Simulation summary

Crystal	Symmetry	System	Method	Remark	Highest Γ-point phonon frequency [cm⁻¹]
tetragonal Ti2AgCu	P4mm	keeping the Hf2AgCu lattice	PET-MAD-S 1.6 (machine-learned potential)	without LO-TO splitting	251